Calculated properties

r²SCAN+rVV10 predicts that an isolated slab with 6 metal-atom layers built from bulk P21/c HfO2 in the (001) orientation (at -3% biaxial strain, bare) (remark: not checked against measurements) has a surface energy γ (mean of both faces, relative to the equally strained crystal) of 1.9 J m-2, an energy above the unstrained bulk P21/c phase of 573.3 meV per cation, a bulk energy change from the unstrained monoclinic (P21/c) phase to the parent crystal at the slab's strain of 90.9 meV per cation and an abs(E_vac(top face) − E_vac(bottom face)) of 0.00 eV.

r²SCAN+rVV10 predicts that a free-standing (110) slab of polar orthorhombic (Pca21) Hf0.5Zr0.5O2 with 3 cation layers (polar axis c, Hf and Zr in alternate planes, bare) (remark: not checked against measurements; it may have no barrier to the lower form; only metastable) has a surface energy γ (mean of both faces) of 2.2 J m-2, a total energy relative to the bulk m-phase (P21/c) of 1697.9 meV per cation, an excess energy over the most stable geometry identified for the same slab of 224 meV per cation and an abs(E_vac(top face) − E_vac(bottom face)) of 0.04 eV.

PBEsol on r²SCAN+rVV10 geometries gives an isolated slab with 8 metal-atom layers built from bulk P21/c ZrO2 in the (110) orientation (with 1 × (3 O replaced by 2 N) on each face per 39 Å² cell) (remark: not checked against measurements) a surface energy γ (mean of both faces, relative to the crystal and free NH3 and H2O at 0 K) of 3.2 J m-2, a ΔE vs. bulk m-phase (P21/c) and free NH3 and H2O at 0 K of 968.0 meV per cation, a ΔE per 3 O → 2 N substitution (vs. bare film, NH3 in, H2O out, negative if favorable) of 4.443 eV and an abs(E_vac(top face) − E_vac(bottom face)) of 0.01 eV.